Calculations on LiNbO3-type lithium metatantalate (-1.2% (0001) biaxial strain) with PBE yield a static dielectric constant of 39.6. In experiments on unstrained LiTaO3 (LiNbO3 type, R3c), the static permittivity is 47 (single crystal).
Calculations on cubic Al₄P₃N in P4̄3m with r2SCAN yield an electron effective mass of 0.28 electron masses.
Calculations on hexagonal hafnium diboride (+1.5% [0001] uniaxial strain) with PBE yield a density of states within about 0.2 eV of the Fermi level of 0.095 states/eV per atom, an energy relative to the unstrained cell of 2.605 meV/atom and a uniaxial stress, positive in tension of 5.852 GPa.
With PBE+U, we obtain for trigonal Li₃CuCr₂F₁₂ in P3̄ a formation energy of -2.79 eV per atom.
Calculations on PtCu3Sn4 in P2/m (+1% biaxial strain in the (010) plane) with PBE yield a volume of 19.9 Å³ per atom.
With PET-OMat-S (machine-learned potential), we obtain for trigonal CdHgBe₂Te₄ in P3m1 a formation energy of -0.25 eV per atom.
With PBEsol, we obtain for rhombohedral Pb₃SiS₈ in R3̄m (-0.8% (0001) biaxial strain) a density of states within about 0.4 eV of the Fermi level of 0.298 states/eV per atom.
With rSCAN, we obtain for cubic Ga₄As in P4̄3m (remark: doubtful: it includes the strain energy of another functional's geometry) a formation energy of 0.19 eV per atom.
With PBE, we obtain for cubic ScAl₃N₄ in Pm3̄m a volume of 9.4 Å³ per atom.
With PBE+D3(BJ), we obtain for trigonal BiAlO₃ in P3m1 a lowest optical phonon at the zone centre (negative if imaginary) of 88.89 cm⁻¹.
Calculations on hexagonal Co₄InGa in P6̄m2 with PET-OMat-S (machine-learned potential) yield a volume of 13.0 Å³ per atom.
With PBE, we obtain for rhombohedral ScInGa₂O₆ in R3 a computed band gap of 2.55 eV.
Calculations on rhombohedral Al₂PAs in R3m with HSE06+D3(BJ) yield a computed smallest direct gap of 3.013 eV.
With vdW-DF-C09, we obtain for tetragonal Pb₂ZrNbO₆ in P4mm a density of states within about 0.2 eV of the Fermi level of 0.402 states/eV per atom.
Calculations on monoclinic GeSi₂O₆ in C2 (+0.5% (100) biaxial strain) with PBE (remark: doubtful) yield a hole mass (harmonic mean over directions) of 3.514 m_e.
Calculations on monoclinic HfSi₂N₄ in P2₁/m with HSE06@PBE yield a computed band gap of 3.58 eV.
Calculations on trigonal CSi₂ in P3m1 with r2SCAN yield a density of states within about 0.4 eV of the Fermi level of 0.209 states/eV per atom.
With MACE-MPA-0 (machine-learned potential), we obtain for Sn3SiO8 in P2/m a formation energy of -1.97 eV per atom.
With LDA, we obtain for MgSnS2 in P4/nmm (remark: doubtful: it includes the strain energy of another functional's geometry) a formation energy of -0.79 eV per atom.
Calculations on tetragonal Y₂Co₂In in P4/mbm with PBE yield a formation energy of -0.29 eV per atom.
Calculations on orthorhombic ZrMoTi₂Si₄ in Pmmm with LDA (VWN) yield a density of states within about 0.2 eV of the Fermi level of 0.560 states/eV per atom.
With PET-MAD-S 1.6 (machine-learned potential), we obtain for hexagonal LuPdIn in P6̄2m (+2% biaxial strain parallel to (0001), zero out-of-plane strain) an energy relative to the unstrained cell of 10.10 meV/atom and a mean in-plane stress, positive in tension of 3.743 GPa.
With PBE0@PBE, we obtain for a two-dimensional crystal of ZrSn₃S₈ (+0.75% in-plane uniaxial strain perpendicular to the shortest lattice vector) an electron affinity of 5.31 eV.
Calculations on Mo3WSe8 in Pmm2 (+0.75% biaxial strain in the (010) plane) with GFN1-xTB (tight binding) yield a hole mass (harmonic mean over directions) of 0.936 m_e, an energy relative to the unstrained cell of 1.094 meV/atom and a mean in-plane stress, positive in tension of 1.187 GPa.
With PBEsol, we obtain for a two-dimensional crystal of lead monoselenide (PbSe) (cell parameters taken from SnSe) a lowest optical phonon at the zone centre (negative if imaginary) of 38.92 cm⁻¹.
Calculations on tetragonal LaBi₂O₄Cl in P4/mmm (cell parameters taken from YBi₂O₄Cl) with PBEsol yield an elastic Debye temperature of 297.2 K.
Calculations on trigonal Al₃AsP₂ in P3m1 with PBEsol+D3(BJ) yield an electron effective mass of 0.31 electron masses.
Calculations on monoclinic Ga₅Al₃N₈ in Cm (-1.2% (001) biaxial strain) with HSE06@PBE yield a computed band gap of 3.91 eV.
With PBEsol, we obtain for tetragonal lutetium orthoniobate (LuNbO₄) in P4̄m2 (P = 16 GPa) (remark: doubtful) an electron effective mass of 0.54 electron masses.
Calculations on monoclinic MgZnO₂ in C2/m with PBEsol yield an electron effective mass of 0.27 electron masses.
With PET-OMat-S+D3(BJ) (machine-learned potential), we obtain for rhombohedral Sb₂Se₂Te in R3m (-2% (0001) biaxial strain) (remark: without LO-TO splitting) a highest zone-center phonon of 200 cm⁻¹.
Calculations on monoclinic TaPtSe₄ in P2/m (cell parameters taken from VPtSe₄) with PBE+D3(BJ) yield a computed band gap of 0.00 eV.